Simulation summary

formula	space group	theory	bulk modulus [GPa]
In5GaP6	P3m1	GFN1-xTB (tight binding)	69